Computed values

Formula; Symmetry; Case; Theory; Remark; Result
defect chalcopyrite ZnGa2Se4; I-4; Ag substituting for Zn, 1 in 5; PBEsol; -; substitution energy 1.85 eV
Mg2Cd3STe4; #8; -; PBEsol; -; formation energy -0.63 eV per atom
Zr5Ru6Al; #71; neutral zirconium vacancy defect (Vac_Zr) (site 3 of 3), vs. pure elements, 24 atoms/cell; LDA; doubtful: it includes the strain energy of another functional's geometry; formation energy 5.17 eV
AsO2; -; phosphorus-on-oxygen substitution (P_O) (site 1 of 3) in a sheet, 1-in-16 replacement; r2SCAN; -; "net spin moment of the cell 1 μB; largest spin moment on one atom 0.379 μB"